DFT results

Within LDA, a 3-layer stack of H-MoTe2 in AbA BaB AbA stacking (sites lettered from the bottom, anions in capitals) (remark: not checked against measurements) is found to have a lattice constant (fixed at the monolayer value) of 3.465 Å, an electrostatic potential of the top vacuum region relative to the bottom one of 0.0 mV and an out-of-plane 2D polarisation (positive upwards) of 0.000 pC/m.
Within optB86b-vdW, a 5-layer stack of WSe2 in AbA BcB AbA BaB AbA stacking (sites lettered from the bottom, anions in capitals) (remark: not checked against measurements) is found to have a lattice constant (fixed at the monolayer value) of 3.297 Å, an interlayer binding energy per unit area per interface of 25.13 meV Å⁻², an electrostatic potential of the top vacuum region relative to the bottom one of 0.0 mV and an out-of-plane 2D polarisation (positive upwards) of 0.000 pC/m.
Within r2SCAN+rVV10, an In$_{2}$S$_{3}$ monolayer (α-In$_{2}$Se$_{3}$ prototype) (-2% in-plane biaxial strain, relaxed starting from a polar phase, metal coordination number 4 in the lower sublayer and 6 in the upper) (remark: not checked against measurements; another form is lower than the polar one) is found to have an a of 3.792 Å, a distance between the top and bottom atomic planes of 6.46 Å, a height of the middle anion above the metals' mean of 0.364 Å, an out-of-plane 2D polarisation (positive upwards) of -14.80 pC/m, a vacuum-to-vacuum electrostatic potential step (top minus bottom) of -1.671 V and a mean in-plane 2D stress (positive if tensile) of -2.60 N/m.
a stack of WSe2, MoSe2 and WSe2 (bottom to top) in AbA BcB AbA stacking (sites lettered from the bottom, anions in capitals, strained to a common lattice) was studied in rev-vdW-DF2 (remark: not checked against measurements), where its a equals 3.297 Å, its interlayer binding energy per unit area per interface equals 22.60 meV Å⁻², its electrostatic potential of the top vacuum region relative to the bottom one equals 0.0 mV and its out-of-plane 2D polarisation (positive upwards) equals 0.000 pC/m.
an antiparallel bilayer of boron phosphide on MoS2 sliding from AbA Ba to AbA Cb stacking (stacking order: bottom → top, anions: uppercase, in-plane lattices: strained to match) was studied in rev-vdW-DF2 (remark: not checked against measurements), where its a equals 3.188 Å, its change in the vacuum-to-vacuum electric potential difference, top minus bottom equals 135.6 mV and its magnitude of ΔP_2D/2 on switching (out-of-plane dipole per unit area) equals 0.600 pC/m.
an α-In2Se3-type monolayer of Ga2Se3 (at +2% biaxial strain, relaxed from a polar start, fourfold metal below and sixfold above) was studied in r2SCAN+rVV10 (remark: not checked against measurements; another form is lower than the polar one), where its a equals 3.852 Å, its distance between the top and bottom atomic planes equals 6.22 Å, its height of the middle anion above the metals' mean equals 0.370 Å, its out-of-plane 2D polarisation (positive upwards) equals -10.85 pC/m, its vacuum-to-vacuum electrostatic potential step (top minus bottom) equals -1.226 V and its mean in-plane 2D stress (positive if tensile) equals 2.52 N/m.
Within rev-vdW-DF2, 5L WS$_{2}$ (AbA BcB AbA BaB AbA) (stacking notation starts at the bottom, capitals mark anions) (remark: not checked against measurements) is found to have a lattice constant (fixed at the monolayer value) of 3.170 Å, an interlayer binding energy per unit area per interface of 22.71 meV Å⁻², an electrostatic potential of the top vacuum region relative to the bottom one of 0.1 mV and an out-of-plane 2D polarisation (positive upwards) of 0.001 pC/m.
a parallel bilayer of InSe sliding from AbbA BccB to AbbA CaaC stacking (at +2% biaxial strain, sites lettered from the bottom, anions in capitals) was studied in rev-vdW-DF2 (remark: not checked against measurements), where its a (constrained to the lattice constant of an identically strained monolayer) equals 4.115 Å, its change in the vacuum-to-vacuum electric potential difference, top minus bottom equals -6.9 mV, its magnitude of ΔP_2D/2 on switching (out-of-plane dipole per unit area) equals 0.031 pC/m, its monolayer C$_{11}$^2D equals 45.7 N/m and its monolayer C$_{12}$^2D equals 10.5 N/m.
Within optB86b-vdW, a bilayer of WSSe (S-W-Se from the bottom) on MoSSe (Se-Mo-S from the bottom) sliding from AbA BaB to AbA CbC stacking (stacking order: bottom → top, anions: uppercase, in-plane lattices: strained to match) (remark: not checked against measurements) is found to have an a of 3.229 Å, a change in the vacuum-to-vacuum electric potential difference, top minus bottom of 3.7 mV and a magnitude of ΔP_2D/2 on switching (out-of-plane dipole per unit area) of 0.017 pC/m.
an AbA BaB AbA stacked MoS$_{2}$/MoS$_{2}$/WS$_{2}$ heterostructure with WS$_{2}$ on top (stacking order: bottom → top, anions: uppercase, in-plane lattices: strained to match) was studied in optB86b-vdW (remark: not checked against measurements), where its a equals 3.164 Å, its interlayer binding energy per unit area per interface equals 25.32 meV Å⁻², its electrostatic potential of the top vacuum region relative to the bottom one equals 34.5 mV and its out-of-plane 2D polarisation (positive upwards) equals 0.305 pC/m.
an R-type BN bilayer whose stacking order changes from Ab Bc to Ab Ca as one layer slides over the other (ε$_{xx}$ = ε$_{yy}$ = +2%, atomic planes listed from the bottom, A/B/C for anions and a/b/c for cations) was studied in LDA (remark: not checked against measurements), where its a (constrained to the lattice constant of an identically strained monolayer) equals 2.539 Å, its change in the vacuum-to-vacuum electric potential difference, top minus bottom equals -337.7 mV, its magnitude of ΔP_2D/2 on switching (out-of-plane dipole per unit area) equals 1.495 pC/m, its potential energy barrier for sliding one layer over the other equals 5.14 meV per unit cell, its area-normalized sliding barrier equals 0.920 meV Å⁻² and its maximum interlayer shear stress equals 314 MPa.
Within LDA, 4-layer MoSe$_{2}$ with AbA CaC AcA CaC stacking (stacking notation starts at the bottom, capitals mark anions) (remark: not checked against measurements) is found to have a lattice constant (fixed at the monolayer value) of 3.244 Å, an electrostatic potential of the top vacuum region relative to the bottom one of 68.7 mV and an out-of-plane 2D polarisation (positive upwards) of 0.608 pC/m.
a 5-layer stack of MoS2 in AbA BcB CbC BcB CbC stacking (stacking notation starts at the bottom, capitals mark anions) was studied in r2SCAN+rVV10, where its lattice constant (fixed at the monolayer value) equals 3.171 Å.
a bilayer of MoSSe (S-Mo-Se from the bottom) on MoSSe (Se-Mo-S from the bottom) sliding from AbA BaB to AbA CbC stacking (sites lettered from the bottom, anions in capitals) was studied in optB86b-vdW (remark: not checked against measurements), where its lattice constant (fixed at the monolayer value) equals 3.225 Å.
a parallel bilayer of SnS2 on HfS2 sliding from AbC AbC to AbC BcA stacking (sites lettered from the bottom, anions in capitals, strained to a common lattice) was studied in LDA (remark: not checked against measurements), where its a equals 3.591 Å, its change in the vacuum-to-vacuum electric potential difference, top minus bottom equals -40.2 mV, its magnitude of ΔP_2D/2 on switching (out-of-plane dipole per unit area) equals 0.178 pC/m, its sliding barrier (out of AbC AbC stacking) equals 26.93 meV per unit cell, its sliding barrier per area (out of AbC AbC stacking) equals 2.412 meV/Å² and its sliding barrier (out of AbC BcA stacking) equals 4.93 meV per unit cell.
a bilayer of WSSe (S-W-Se from the bottom) on WSSe (Se-W-S from the bottom) sliding from AbA BcB to AbA CaC stacking (stacking notation starts at the bottom, capitals mark anions) was studied in optB86b-vdW (remark: not checked against measurements), where its lattice constant (fixed at the monolayer value) equals 3.232 Å, its change in the vacuum-to-vacuum electric potential difference, top minus bottom equals 136.9 mV, its magnitude of ΔP_2D/2 on switching (out-of-plane dipole per unit area) equals 0.606 pC/m, its monolayer C$_{11}$^2D equals 138.3 N/m and its monolayer C$_{12}$^2D equals 26.7 N/m.